Within detailed balance with unit sticking on RPBE//rev-vdW-DF2, Al(CH₃)I₂_ads on molybdenum (110) (remark: the same calculation in rev-vdW-DF2 missed its lab check on binding energies; a bond is so stretched that an adsorbate may be little more than its pieces; a pose with a barely broken bond is lower; some starts fell apart, so it may be short-lived) is found to have a base-10 logarithm of the desorption rate constant in s⁻¹ at 200 °C of -10.5, a base-10 logarithm of the desorption rate constant in s⁻¹ at 300 °C of -5.6 and a base-10 logarithm of the desorption rate constant in s⁻¹ at 400 °C of -2.3.